Task: estimate the GGA-PBEsol result for Sn2RhIr3Sc6 in I4mm.
Answer: density of states within about 0.4 eV of the Fermi level 0.476 states/eV per atom and energy of mixing from Sc3Ir2Sn and Sc3Rh2Sn in the P4/mmm structure -2.038 meV/atom

Task: estimate the r²SCAN result for TiPd14Sn in P4/mmm.
Answer: density of states within about 0.4 eV of the Fermi level 0.932 states/eV per atom

Q: What does HSE give for the (100) surface of CaRhPtGa2 in P4/nmm (4.2 Å film) (remark: doubtful)?
A: The density of states within about 0.2 eV of the Fermi level is 0.353 states/eV per atom.

Q: What does SCAN+rVV10 give for InGaTe3 in Cc (remark: doubtful: it includes the strain energy of another functional's geometry)?
A: The formation energy is -0.31 eV/atom.

Task: estimate the HSE result for a thin film exposing the (0001) face of Ni3Ta (≈13 Å thick, Ni → Cu substitution at the outermost Ni sites).
Answer: density of states within about 0.2 eV of the Fermi level 0.654 states/eV per atom

Task: estimate the HSE result for the (100) surface of ramsdellite TiO2 in Pnma (4.7 Å film).
Answer: electron affinity 4.27 eV
Measurements on TiO2 (rutile, P42/mnm) find an electron affinity of 3.9 eV (approximate).

Q: What does GGA-PBEsol give for an Ag5MgCa(100) slab in I-4m2 (7.1 Å slab) (remark: doubtful)?
A: The density of states within about 0.2 eV of the Fermi level is 0.295 states/eV per atom.

Q: What does PBEsol+DMFT give for NiCo2AgF8 in Cmmm (remark: not the ground state)?
A: The largest lasting moment of a d shell in the paramagnet is 2.911 μB and the largest instantaneous moment of a d shell is 2.926 μB.

Q: What does GGA-PBEsol give for H on the O site (H_O) (site 1 of 4) in GeTi3O8 in P2/m (6.25% H substitution) (remark: doubtful: the moment doesn't fit the electron count, so bands are partly filled on this k-mesh)?
A: The net spin moment of the cell is 0.503 μB and the largest spin moment on one atom is 0.167 μB.

Q: What does r²SCAN give for B on the C site (B_C) (site 6 of 6) in Sn2Si5C6Ge in R3m (16.7% B substitution)?
A: The lattice constant a is 3.334 Å, the lattice constant c is 59.30 Å, the mean distance from the doped site to its 4 nearest neighbours is 2.037 Å and the change in volume per atom is 3.481 %.

Q: What does r²SCAN+SOC give for Pb on the Al site (Pb_Al) in AlTi2 in I4/mmm (1 in every 9 substituted)?
A: The substitution energy is 0.87 eV.

Q: What does HSE give for PtNi8Si3 in P1 (distant dopant pair) (remark: doubtful: it includes the strain energy of another functional's geometry)?
A: The interaction energy of the pair (negative for attraction) is -0.406 eV.

Q: What does HSE give for the (110) surface of Ga2GeS in I-42d (15.8 Å film)?
A: The ionization potential is 5.30 eV.

Task: estimate the HSE result for ZnCd2MgO4 in Cmmm (remark: doubtful: it includes the strain energy of another functional's geometry).
Answer: energy of mixing from Cd3ZnO4 and Mg3ZnO4 in the Cmmm structure 85.06 meV/atom

Task: estimate the SOGGA result for a L12 AgPt3(311) slab in Pm-3m (3.6 Å slab) (remark: doubtful: it includes the strain energy of another functional's geometry).
Answer: surface energy 2.07 J/m2

Q: What does GGA-PBEsol give for GaPt2Mg in I4/mmm?
A: The density of states within about 0.4 eV of the Fermi level is 0.247 states/eV per atom.

Task: estimate the HSEsol result for Y2ScInN in P4/mmm.
Answer: calculated band gap 0.00 eV

Q: What does GGA-PBEsol give for C on the B site (C_B) in TaTi2B6 in P6/mmm (1 in every 18 substituted) (remark: doubtful)?
A: The substitution energy is 1.99 eV.

Task: estimate the HSEsol result for Pd4ScBa2Sb3 in P-4m2.
Answer: density of states within about 0.4 eV of the Fermi level 0.416 states/eV per atom

Task: estimate the r²SCAN+SOC result for a neutral vacancy on the La sublattice (V_La) in RuLa2N3 in Immm (30-atom supercell).
Answer: density of states within about 0.4 eV of the Fermi level 0.656 states/eV per atom

Task: estimate the r²SCAN result for SnNiAuIn in C2/m.
Answer: shortest distance between two atoms 2.605 Å

Q: What does HSE give for Cd3ZnSTe2Se in Pm?
A: The calculated band gap is 0.82 eV.

Task: estimate the r²SCAN result for Pt4W in C2/m.
Answer: lattice constant a 8.832 Å, lattice constant b 3.900 Å and lattice constant c 6.245 Å

Task: estimate the GW (G0W0@r²SCAN) result for an Al2CaSe4(100) slab in I422 (11.2 Å slab).
Answer: calculated smallest direct gap 4.696 eV

Task: estimate the GGA-PBEsol result for Ta8Nb in I4/mmm.
Answer: bulk modulus 204 GPa

Q: What does HSE give for a neutral S vacancy (site 2 of 4) in Mg3Pb4S7 in R-3m (42-atom cell, from the pure elements) (remark: doubtful: it includes the strain energy of another functional's geometry)?
A: The formation energy is 1.86 eV.

Q: What does HSE06+D3(BJ) give for a neutral O interstitial defect (O_i) in Nb2TiPtS8 in P3m1 (36 atoms per supercell, pure elements as reference) (remark: doubtful: it includes the strain energy of another functional's geometry)?
A: The formation energy is -0.31 eV.

Q: What does GGA-PBEsol give for a neutral vacancy on the Ge sublattice (V_Ge) (site 3 of 3) in Al3MgBa2Ge4 in P-4m2 (30-atom supercell)?
A: The density of states within about 0.4 eV of the Fermi level is 0.338 states/eV per atom.

Task: estimate the GGA-PBEsol result for a BiPbCsCl6(11-20) slab in P312 (11.0 Å slab).
Answer: electron affinity 3.77 eV

Task: estimate the MACE-MPA-0 (machine-learned potential) result for Pd2Rh7Ni in C2.
Answer: bulk modulus 235 GPa

Q: What does PET-OMat-S+D3(BJ) (machine-learned potential) give for neutral antisite Nb on the As sublattice (Nb_As) in AsNbO4 in P-1 (36 atoms per supercell, pure elements as reference)?
A: The formation energy is -1.12 eV.

Task: estimate the r²SCAN-L result for W3TaSe6Te2 in Pmm2.
Answer: density of states within about 0.4 eV of the Fermi level 0.247 states/eV per atom